InGaZnO4 quenched into the amorphous state at 270 K ps⁻¹, O atom (bonded to 1 In and 2 Ga; 3.99 Å from the defect) at interstitial H (charge +1; as a hydroxyl; nearest metals Zn at 2.3 Å, Zn at 2.4 Å, Ga at 2.5 Å, Ga at 2.8 Å and In at 3.2 Å) by r2SCAN (remark: such values missed their lab check; a learned potential made the glass) => C_Q(¹⁷O) -2.93 MHz, EFG asymmetry parameter η 0.45